HSE06 predicts that Ga19Al2Ir6Sc3 (space group P1, triclinic) (two widely spaced dopants) has a density of states N(E) averaged over approximately EF ± 0.4 eV of 0.353 states/eV per atom.

HSE06 gives V substituting for W in WPd3Cu2 (space group P4/mmm) (1 in 4) a density of states N(E) averaged over approximately EF ± 0.4 eV of 0.440 states/eV per atom.